r2SCAN meta-GGA predicts that a Sn substitutional on Se (Sn_Se) in Zn7MgSe8 (space group F-43m) (ordered alloy, 16e site, 4 Zn neighbours at a mean 2.47 Å) (remark: this charge state isn't settled) has a Sn–Zn nearest-neighbour bond length for charge +2 of 2.73 Å, a magnitude of the Sn displacement from its lattice site for defect charge +2 of 0.55 Å, a Sn–Zn nearest-neighbour bond length for charge +1 of 2.75 Å and a magnitude of the Sn displacement from its lattice site for defect charge +1 of 0.01 Å.